{"formula": "tetragonal Zr₅Ge₃", "sg": "I4/mcm, No. 140", "xc": "r²SCAN", "occupation n_4d per Zr atom": 3.1, "band center ε_4d − E_F of occupied Zr states [eV]": -1.59, "occupation n_4s per Ge atom": 1.3, "band center ε_4s − E_F of occupied Ge states [eV]": -8.82, "occupation n_4p per Ge atom": 3.0, "band center ε_4p − E_F of occupied Ge states [eV]": -2.78}
{"formula": "monoclinic SrPuO₈Te₂", "sg": "C2/m, No. 12", "xc": "r²SCAN+rVV10", "m*_e (∥ layers) [m0]": 4.8, "electron DOS mass m_de [m0]": 8.7, "CB effective density of states at 300 K [cm⁻³]": 6.4e+20, "ΔE to next CB (same spin) [eV]": 0.14, "energy separation to the opposite-spin conduction band minimum [eV]": 0.44, "hole mass [m0]": 17}
{"formula": "Ba2Ni(BO3)2", "sg": "C2/m", "xc": "r²SCAN+U", "ΔE_f [eV/atom]": -2.72}
{"formula": "monoclinic BiLa₄AsSe₂", "sg": "P2/m, No. 10", "xc": "r²SCAN+rVV10", "L* value": 61, "redness (a*)": -3, "CIELAB b*": -2, "CIELAB chroma": 4}
{"formula": "cubic RuFeTaTi", "sg": "F-43m, No. 216", "xc": "r²SCAN", "ε_2 at 3 eV excluding the intraband (Drude) term": 23, "ε_2 at 5 eV excluding the intraband (Drude) term": 19}
{"formula": "tetragonal ZnAgLaF₆", "sg": "P4₂nm, No. 102", "xc": "r²SCAN", "main component V_zz of the EFG tensor at Zn [×10²¹ V/m²]": 1.63, "EFG asymmetry (Zn)": 0.42, "Zn NQCC (absolute value) [MHz]": 4.80, "Zn NQR frequency ν_NQR (highest line) [MHz]": 1.40}
{"formula": "V2O3F", "sg": "Cmcm", "xc": "r²SCAN+U", "average net Bader charge per V atom [e]": 2.12, "average net Bader charge per O atom [e]": -1.15, "average net Bader charge per F atom [e]": -0.77}
{"formula": "triclinic C₁₂H₁₂AgN₃O₃S", "sg": "P-1, No. 2", "xc": "r²SCAN+rVV10", "electron effective mass [m0]": 6.50}
{"formula": "tetragonal RhNiSrAs₂", "sg": "I-4m2, No. 119", "xc": "r²SCAN", "average atomic basin volume of strontium from Bader analysis [Å3]": 18.9, "average atomic basin volume of nickel from Bader analysis [Å3]": 13.6, "average atomic basin volume of rhodium from Bader analysis [Å3]": 18.9, "average atomic basin volume of arsenic from Bader analysis [Å3]": 22.7}
{"formula": "Cr2C", "sg": "P-3m1", "xc": "r²SCAN", "unscreened Drude plasma energy [eV]": 3.90, "energy of the lowest plasmon mode [eV]": 12.33, "total solar absorptance of an opaque surface [%]": 41, "T_lum (film thickness 10 nm) [%]": 14, "mean ε2 over 800–2500 nm (interband only, no Drude term)": 33}
{"formula": "monoclinic KMo₃O₁₄P₂", "sg": "P2₁/m, No. 11", "xc": "r²SCAN+U", "average net Bader charge per K atom [e]": 0.91, "average net Bader charge per Mo atom [e]": 2.81, "average net Bader charge per P atom [e]": 3.91, "average net Bader charge per O atom [e]": -1.23}
{"formula": "orthorhombic Zn₂Ho", "sg": "Imma, No. 74", "xc": "r²SCAN", "Re(ε) at 633 nm": -7.0, "imaginary part of the dielectric function at 633 nm": 13}
{"formula": "orthorhombic barium zinc oxide (BaZnO₂)", "sg": "Pnma, No. 62", "xc": "r²SCAN", "bulk/shear modulus ratio": 2.40, "longitudinal wave speed c_L [km/s]": 4.53, "speed of sound (transverse waves) [km/s]": 2.34, "mean sound velocity v_m [km/s]": 2.62, "Θ_D [K]": 308, "minimum lattice thermal conductivity [W/m·K]": 0.80}
{"formula": "IrBrCl6", "sg": "C2/c", "xc": "r²SCAN+rVV10", "electron effective mass [m0]": 20.00}
{"formula": "C16H32Cl2Ga2N2O2", "sg": "P-1", "xc": "r²SCAN+rVV10", "main component V_zz of the EFG tensor at Cl [×10²¹ V/m²]": 11.3, "EFG asymmetry (Cl)": 0.15, "Cl NQCC (absolute value) [MHz]": 22.4, "Cl NQR frequency ν_NQR (highest line) [MHz]": 11.2}
{"formula": "monoclinic NpCdK₂S₄", "sg": "P2/m, No. 10", "xc": "r²SCAN+rVV10", "electron effective mass along [010] [m0]": 2.5}
{"formula": "Ba2Pd4GaGe3", "sg": "P-4m2", "xc": "r²SCAN", "average net Bader charge per Ba atom [e]": 1.27, "average net Bader charge per Pd atom [e]": -0.66, "average net Bader charge per Ga atom [e]": 0.27, "average net Bader charge per Ge atom [e]": -0.05}
{"formula": "orthorhombic Cu₅Y₃", "sg": "Cmcm, No. 63", "xc": "r²SCAN", "occupation n_4d per Y atom": 2.2, "band center ε_4d − E_F of occupied Y states [eV]": -2.18, "occupation n_3d per Cu atom": 9.7, "band center ε_3d − E_F of occupied Cu states [eV]": -3.29}
{"formula": "Y6O", "sg": "Pnma", "xc": "r²SCAN", "11 component of the elastic stiffness tensor in Voigt notation [GPa]": 108, "12 component of the elastic stiffness tensor in Voigt notation [GPa]": 20.6, "13 component of the elastic stiffness tensor in Voigt notation [GPa]": 24.0, "22 component of the elastic stiffness tensor in Voigt notation [GPa]": 94.5, "23 component of the elastic stiffness tensor in Voigt notation [GPa]": 42.8, "33 component of the elastic stiffness tensor in Voigt notation [GPa]": 92.9}
{"formula": "trigonal silver hexacyanoferrate(III) (Ag₃Fe(CN)₆)", "sg": "P-31m, No. 162", "xc": "r²SCAN", "average atomic basin volume of silver from Bader analysis [Å3]": 23.1, "average atomic basin volume of iron from Bader analysis [Å3]": 7.8, "average atomic basin volume of carbon from Bader analysis [Å3]": 11.0, "average atomic basin volume of nitrogen from Bader analysis [Å3]": 20.6}
{"formula": "orthorhombic RhCoP", "sg": "Pnma, No. 62", "xc": "r²SCAN", "PDOS(E_F) of cobalt 3d orbitals per eV per atom of Co": 0.85, "PDOS(E_F) of rhodium 4d orbitals per eV per atom of Rh": 0.57, "PDOS(E_F) of phosphorus 3p orbitals per eV per atom of P": 0.12}
{"formula": "tetragonal Hg₂KRb₂Cl₇", "sg": "I4/mmm, No. 139", "xc": "r²SCAN+rVV10", "average net Bader charge per Rb atom [e]": 0.88, "average net Bader charge per K atom [e]": 0.91, "average net Bader charge per Hg atom [e]": 0.94, "average net Bader charge per Cl atom [e]": -0.65}
{"formula": "monoclinic KNpO₁₁N₃", "sg": "C2/c, No. 15", "case": "237Np Mössbauer resonance", "xc": "r²SCAN", "δ(Np) relative to NpAl₂ [mm/s]": -42}
{"formula": "monoclinic V₂Hf₂C₃", "sg": "C2/m, No. 12", "xc": "r²SCAN", "hyperbolic window width [eV]": 0.00, "mean ε2 over 800–2500 nm (interband only, no Drude term)": 31}
{"formula": "orthorhombic UTl₂S₄", "sg": "Pbam, No. 55", "xc": "r²SCAN+rVV10", "occupation n_3p per S atom": 4.3, "mean energy of the filled sulfur 3p states measured from the valence band edge [eV]": -2.01}
{"formula": "AcAg2InF8", "sg": "P2/m", "xc": "r²SCAN", "main component V_zz of the EFG tensor at Ag [×10²¹ V/m²]": 3.97, "EFG asymmetry (Ag)": 0.66, "main component V_zz of the EFG tensor at In [×10²¹ V/m²]": 13.0, "EFG asymmetry (In)": 0.45, "In NQCC (absolute value) [MHz]": 242, "In NQR frequency ν_NQR (highest line) [MHz]": 39.6}
{"formula": "trigonal Ni₂H", "sg": "P-3m1, No. 164", "xc": "r²SCAN", "average net Bader charge per Ni atom [e]": 0.13, "average net Bader charge per H atom [e]": -0.26}
{"formula": "triclinic C₁₈H₂₄CuN₆O₆", "sg": "P-1, No. 2", "xc": "HSE06", "theoretical VBM–CBM gap [eV]": 3.52}
{"formula": "orthorhombic Ba₂OI₂", "sg": "Ibam, No. 72", "xc": "r²SCAN+rVV10 shifted to the HSE06 gap", "direct absorption onset at α = 1 μm⁻¹ [eV]": 4.88, "theoretical optical absorption onset relative to E_g [eV]": 0.86, "direct absorption onset at α = 10 μm⁻¹ [eV]": 5.38, "direct contribution to the absorption coefficient at 589 nm [per μm]": 0.00, "limiting efficiency of a 0.5-micrometre-thick solar cell based on the direct absorption spectrum [%]": 0.0}
{"formula": "hexagonal PdRaO₃", "sg": "P6₃/mmc, No. 194", "xc": "r²SCAN", "ΔE_hull [meV/atom]": 0.0, "crystal binding energy relative to isolated atoms [eV/atom]": 4.42, "ρ [g/cm3]": 8.10, "energy of formation including the spin-orbit interaction [eV/atom]": -1.600}
{"formula": "Rb3KAu2H6", "sg": "P-3m1", "xc": "r²SCAN", "basal-plane hole effective mass [m0]": 5.9, "effective mass of holes in the c direction [m0]": 2.8}
{"formula": "triclinic VGdO₃", "sg": "P-1, No. 2", "xc": "HSE06", "theoretical VBM–CBM gap [eV]": 2.89}